Computed values

PBE+U run on Ni3Li5As4O16 [Pm, #6] finished: lattice parameter a = 4.924 angstrom, b = 5.937 angstrom, unit cell dimension c = 10.49 angstrom, lattice parameter β (conventional cell) = 90.70 deg
PBE+D3(BJ) run on Sn2TiS2Se4 [P3m1, #156] finished: lattice parameter a = 3.674 angstrom, unit cell dimension c = 17.72 angstrom, calculated density = 5.331 g/cm³, average distance from each atom to its closest neighbor = 2.619 angstrom, shortest S–X distance (X in the first shell) = 2.585 angstrom, longest S–X distance (X = first-shell neighbor) = 2.586 angstrom
PBE+U run on Fe4LiNa3O8 [C2/m, #12] finished: lattice parameter a = 10.58 angstrom, b = 6.077 angstrom, unit cell dimension c = 6.370 angstrom, lattice parameter β (conventional cell) = 123.6 deg
PBEsol run on Na6AsPS4Se4 [P1, #1] finished: lattice parameter a = 7.091 angstrom, b = 7.121 angstrom, unit cell dimension c = 7.158 angstrom, calculated density = 3.163 g/cm³, average distance from each atom to its closest neighbor = 2.448 angstrom, shortest S–X distance (X in the first shell) = 2.055 angstrom